Calculated properties

We ran a mean-field microkinetic model on r²SCAN+rVV10//rev-vdW-DF2 (worse than guessing on published processes) on thermal ALD of TiSi2 by sequential TiI4, then SiH4, then H2 exposures on Si/Ti-terminated C54-type TiSi2(131) (axes ordered a < b < c) (doses: 10 Pa for 2 s then 100 Pa for 10 s then 100 Pa for 10 s, with 5 s purges) (remark: this model missed its lab check; some by-products' volatility is assumed; saturation is unsure, as dense layers rebuild the surface; no growth of TiSi2; that may be false, as this functional puts deposition too far uphill) and found that its net Si growth per cycle (100 °C) is 0.00 atoms/nm², its net Ti growth per cycle (100 °C) is 0.00 atoms/nm², its net Si growth per cycle (200 °C) is 0.00 atoms/nm², its net Ti growth per cycle (200 °C) is 0.00 atoms/nm², its net Si growth per cycle (300 °C) is 0.019 atoms/nm² and its net Ti growth per cycle (300 °C) is 0.0094 atoms/nm².

When ZrSi2 thermal ALD on ZrSi2(021), Si-terminated (axes c < a < b), dosing ZrI4, then Si2Cl6, then H2 (doses: 10 Pa for 2 s then 100 Pa for 10 s then 100 Pa for 10 s, with 5 s purges) is calculated with a mean-field microkinetic model on optB88-vdW//rev-vdW-DF2 (worse than guessing on published processes) (remark: this model missed its lab check; some by-products' volatility is assumed; no growth of ZrSi2; that may be false, as this functional puts deposition too far uphill), the net Si growth per cycle (100 °C) is 0.00 atoms/nm², the net Zr growth per cycle (100 °C) is 0.00 atoms/nm², the net Si growth per cycle (200 °C) is 0.0096 atoms/nm², the net Zr growth per cycle (200 °C) is 0.00 atoms/nm², the net Si growth per cycle (300 °C) is 0.015 atoms/nm² and the net Zr growth per cycle (300 °C) is -0.0064 atoms/nm².

When TiF4/SiH2I2 thermal ALD of Ti5Si3 (TiF4 dosed first) on Si/Ti-terminated Ti5Si3(0001) (doses: 10 Pa for 2 s then 100 Pa for 10 s, with 5 s purges) is calculated with a mean-field microkinetic model on r²SCAN+rVV10//rev-vdW-DF2 (worse than guessing on published processes) (remark: this model missed its lab check; some by-products' volatility is assumed; no growth of Ti5Si3, with solid TiF3 favoured; that may be false, as this functional puts deposition too far uphill), the net Si growth per cycle (100 °C) is 0.00 atoms/nm² and the net Ti growth per cycle (100 °C) is 0.00 atoms/nm².